Calculated properties

Formula & Space group & Method & Magnetic moment [μ_B/atom] \\
\hline
CaMnF4 & I4/mcm & PBE & 0.83 \\